| Formula | Space group | Theory | Result |
|---|---|---|---|
| ordered Sr0.5Ca0.5CuP | Pnnm | DFT-HSE06 | volume 19.8 Å³/atom |
| Ac2InSe4Cl | C2/m | DFT-HSE06 | calculated band gap 1.12 eV |